We ran rev-vdW-DF2 on MoF6 adsorbed on CO-precovered Mo(321) with 7.2 CO per nm² (cell cross-section 1.11 nm^2) (remark: a rough estimate, and no saddle; the path's top lies elsewhere) and found that its E_barrier for adlayer penetration, from the gas phase is 0.19 eV.
When Cr on Zn's site in wurtzite ZnO [P63mc] (charge +1, spin 3/2, about Cs symmetry, nucleus: Zn with 4 O at 1.96 to 2.04 Å, 3.28 Å from the atom with the most spin, mean of 3 alike) is calculated with DFT-HSE06 (remark: the isotropic part lacks core polarization), the isotropic hyperfine coupling constant of ⁶⁷Zn is 2.20 MHz and the ⁶⁷Zn dipolar hyperfine coupling T (A∥ = a_iso + 2T) is 0.18 MHz.